Computed values

perovskite SrTiO3 with 3 Ti replaced by Sn in a supercell of 8 formula units, one special quasirandom structure, stress-free by PBEsol (remark: not checked against measurements) => energy relative to 0.625 perovskite SrTiO3 + 0.375 perovskite SrSnO3 36.3 meV per formula unit